Calculated properties

Compound, Space group, Functional, Result
F5 Mn6 O7, "P1, triclinic", r2SCAN+U, atomic volume 11 A^3/atom
Ge4 Nb3 Y2, "Pnma, orthorhombic", r2SCAN, formation energy -0.8 eV/atom
NaLi2ICl6, P1, r2SCAN+rVV10, effective mass m_n* for electrons 4° away from [1−11] 1.3 m0; effective mass m_n* for electrons 12° away from [110] 2.5 m0; electron effective mass in a direction tilted 26 degrees from the perpendicular to the ab plane 17 m0
Ga1 Ge1 Mg2 Sr1, "I4mm, tetragonal", r2SCAN, minimum gallium–germanium bond distance d_min 2.53 Å; minimum magnesium–germanium bond distance d_min 2.78 Å; minimum strontium–germanium bond distance d_min 3.41 Å
Cs2TiF5, Pmmm, r2SCAN+U, electron effective mass m_e* along the a direction 5.8 m0
Er1 O2 Te1 Y1, "P21/m, monoclinic", r2SCAN, 5d-projected electron count per Er site in the occupied bands 1.4; Er 5d-band center vs. VBM (occupied states) -4.10 eV; 4d-projected electron count per Y site in the occupied bands 1.4; Y 4d-band center vs. VBM (occupied states) -4.09 eV; 2p-projected electron count per O site in the occupied bands 4.9; O 2p-band center vs. VBM (occupied states) -4.20 eV
Na2 P3, "Fmmm, orthorhombic", r2SCAN, splitting of the top two valence bands 0.76 eV
Au1 La2 Zn7, "P-4m2, tetragonal", r2SCAN, real part of the relative permittivity at 633 nm -10; ε″(633 nm) 14
Ag1 Al1 Cu1 Zr1, "F-43m, cubic", r2SCAN, minimum copper–aluminum bond distance d_min 2.78 Å; minimum zirconium–silver bond distance d_min 2.78 Å; minimum zirconium–copper bond distance d_min 2.78 Å
Ag2PTeSe4, P1, r2SCAN+rVV10, minimum phosphorus–selenium bond distance d_min 2.26 Å; minimum tellurium–selenium bond distance d_min 2.52 Å; minimum silver–selenium bond distance d_min 2.62 Å
Ba2 Cu1 Mg1 Zn2, "Ibam, orthorhombic", r2SCAN, total magnetic moment per atom 0.1 μB per atom
Ag3 As1 F12, "P-1, triclinic", r2SCAN, C45 1.2 GPa; C46 -3.1 GPa; C56 -1.4 GPa